DFT results

r²SCAN on r²SCAN+rVV10 geometries predicts that a surface Zn atom (bonded to 3 O, and to P of the adsorbate; 1.6 Å below the adsorbate-free surface's top heavy atom) beside intact adsorbed PH3 on bare, unpassivated amorphous InGaZnO4 (coverage 0.86 per nm²) (remark: one small patch, and a learned potential made the glass) has a ground-state q_Bader(Zn) of 1.18 e and a Bader charge of Zn with the core hole (hole charge included) of 1.75 e.